Simulation summary

w-AlN, V_Al-Sc_Al pair, charge 0, spin 3/2, about Cs symmetry, nucleus: Al with 4 N at 1.88 to 1.89 Å, 1.89 Å from the atom with the most spin, mean of 2 alike; HSE06 (remark: the isotropic part lacks core polarization); isotropic ²⁷Al hyperfine coupling a: -7.60 MHz; axial ²⁷Al hyperfine coupling b (A∥ = a + 2b): 0.49 MHz
α-Al2O3 [R-3c], O_i-Cl_O pair, charge 0, spin 1/2, about C1 symmetry, nucleus: Al with 7 O at 1.87 to 2.18 Å, 1.95 Å from the atom with the most spin; r2SCAN on HSE06 geometries (remark: this charge is never the stable one; the isotropic part lacks core polarization); isotropic ²⁷Al hyperfine coupling a: -26.1 MHz; axial ²⁷Al hyperfine coupling b (A∥ = a + 2b): -0.81 MHz